First-principles data

Q: What does r2SCAN give for Au<sub>4</sub>Cu<sub>2</sub>Ca (I4/mmm, No. 139) (remark: metallic, and in good metals electrons carry most of the heat)?
A: The B/G is 4.90, the longitudinal acoustic velocity is 3.35 km s⁻¹, the transverse wave speed c<sub>T</sub> is 1.34 km s⁻¹, the mean sound velocity v<sub>m</sub> is 1.52 km s⁻¹, the Debye temperature (Θ<sub>D</sub>) is 174 K and the κ<sub>min</sub> is 0.50 W/(m·K).

Q: What does r2SCAN give for La3Ir3Si7 (Amm2) (remark: metallic, and in good metals electrons carry most of the heat)?
A: The B/G is 2.07, the longitudinal acoustic velocity is 5.16 km s⁻¹, the transverse wave speed c<sub>T</sub> is 2.80 km s⁻¹, the mean sound velocity v<sub>m</sub> is 3.12 km s⁻¹, the Debye temperature (Θ<sub>D</sub>) is 349 K and the κ<sub>min</sub> is 0.84 W/(m·K).

Task: estimate the r2SCAN result for Ni<sub>6</sub>Nb<sub>3</sub>Ta<sub>4</sub> (R-3m, No. 166) (remark: metallic, and in good metals electrons carry most of the heat).
Answer: B/G 2.30, longitudinal acoustic velocity 5.39 km s⁻¹, transverse wave speed c<sub>T</sub> 2.83 km s⁻¹, mean sound velocity v<sub>m</sub> 3.16 km s⁻¹, Debye temperature (Θ<sub>D</sub>) 388 K and κ<sub>min</sub> 1.0 W/(m·K)

Q: What does r2SCAN+U give for Cr(BF4)2 (C2/c)?
A: The B/G is 2.57, the longitudinal acoustic velocity is 3.30 km s⁻¹, the transverse wave speed c<sub>T</sub> is 1.67 km s⁻¹, the mean sound velocity v<sub>m</sub> is 1.87 km s⁻¹, the Debye temperature (Θ<sub>D</sub>) is 243 K and the κ<sub>min</sub> is 0.70 W/(m·K).

Task: estimate the r2SCAN+rVV10 result for Sn<sub>3</sub>Ag<sub>2</sub>Te<sub>4</sub> (C2/m, No. 12).
Answer: B/G 1.75, longitudinal acoustic velocity 3.08 km s⁻¹, transverse wave speed c<sub>T</sub> 1.75 km s⁻¹, mean sound velocity v<sub>m</sub> 1.95 km s⁻¹, Debye temperature (Θ<sub>D</sub>) 189 K and κ<sub>min</sub> 0.39 W/(m·K)

Task: estimate the r2SCAN result for GaIr<sub>5</sub>Mg<sub>2</sub>B<sub>2</sub> (P4/mbm, No. 127) (remark: metallic, and in good metals electrons carry most of the heat).
Answer: B/G 1.98, longitudinal acoustic velocity 5.29 km s⁻¹, transverse wave speed c<sub>T</sub> 2.91 km s⁻¹, mean sound velocity v<sub>m</sub> 3.24 km s⁻¹, Debye temperature (Θ<sub>D</sub>) 412 K and κ<sub>min</sub> 1.1 W/(m·K)

Q: What does r2SCAN give for FeMnB<sub>3</sub> (Cmcm, No. 63) (remark: metallic, and in good metals electrons carry most of the heat)?
A: The B/G is 1.31, the longitudinal acoustic velocity is 8.64 km s⁻¹, the transverse wave speed c<sub>T</sub> is 5.31 km s⁻¹, the mean sound velocity v<sub>m</sub> is 5.86 km s⁻¹, the Debye temperature (Θ<sub>D</sub>) is 877 K and the κ<sub>min</sub> is 2.7 W/(m·K).

Task: estimate the r2SCAN result for Fe<sub>11</sub>CrSi<sub>4</sub> (R-3m, No. 166) (remark: metallic, and in good metals electrons carry most of the heat).
Answer: B/G 2.53, longitudinal acoustic velocity 6.26 km s⁻¹, transverse wave speed c<sub>T</sub> 3.19 km s⁻¹, mean sound velocity v<sub>m</sub> 3.57 km s⁻¹, Debye temperature (Θ<sub>D</sub>) 476 K and κ<sub>min</sub> 1.4 W/(m·K)

Task: estimate the r2SCAN result for VNb<sub>3</sub>Se<sub>6</sub> (P6<sub>3</sub>22, No. 182) (remark: metallic, and in good metals electrons carry most of the heat).
Answer: B/G 1.30, longitudinal acoustic velocity 5.00 km s⁻¹, transverse wave speed c<sub>T</sub> 3.08 km s⁻¹, mean sound velocity v<sub>m</sub> 3.40 km s⁻¹, Debye temperature (Θ<sub>D</sub>) 371 K and κ<sub>min</sub> 0.83 W/(m·K)

Q: What does r2SCAN give for BaUO<sub>4</sub> (barium monouranate) (Pbcm, No. 57)?
A: The B/G is 2.44, the longitudinal acoustic velocity is 4.54 km s⁻¹, the transverse wave speed c<sub>T</sub> is 2.34 km s⁻¹, the mean sound velocity v<sub>m</sub> is 2.62 km s⁻¹, the Debye temperature (Θ<sub>D</sub>) is 308 K and the κ<sub>min</sub> is 0.80 W/(m·K).

Task: estimate the r2SCAN result for BiMg<sub>23</sub>Y<sub>6</sub> (Fm-3m, No. 225) (remark: metallic, and in good metals electrons carry most of the heat).
Answer: B/G 2.13, longitudinal acoustic velocity 4.96 km s⁻¹, transverse wave speed c<sub>T</sub> 2.67 km s⁻¹, mean sound velocity v<sub>m</sub> 2.98 km s⁻¹, Debye temperature (Θ<sub>D</sub>) 304 K and κ<sub>min</sub> 0.67 W/(m·K)

Q: What does r2SCAN+rVV10 give for VNi<sub>2</sub>Te<sub>3</sub> (P2<sub>1</sub>/m, No. 11) (remark: metallic, and in good metals electrons carry most of the heat)?
A: The B/G is 1.68, the longitudinal acoustic velocity is 2.97 km s⁻¹, the transverse wave speed c<sub>T</sub> is 1.71 km s⁻¹, the mean sound velocity v<sub>m</sub> is 1.90 km s⁻¹, the Debye temperature (Θ<sub>D</sub>) is 202 K and the κ<sub>min</sub> is 0.45 W/(m·K).